Simulation summary

La8SSb2SeTe4 (C2/m, No. 12) / BEEF-vdW / density of states N(E) averaged over approximately E_F ± 0.4 eV 0.713 states/eV per atom
MoNbO5 (P4/n, No. 85), using the VMoO5 cell parameters / SCAN / density of states N(E) averaged over approximately E_F ± 0.4 eV 0.353 states/eV per atom
Au3Co3Sn2 (Pm, No. 6), -1% [010] uniaxial strain / HSE06 (remark: doubtful: the cells may be in different spin or electronic states, so their differences needn't come from the stated change) / density of states N(E) averaged over approximately E_F ± 0.4 eV 0.281 states/eV per atom / maximum local spin moment 1.912 μ_B
AsP5S2Sc8 (Immm, No. 71) / MS1 / density of states N(E) averaged over approximately E_F ± 0.4 eV 0.230 states/eV per atom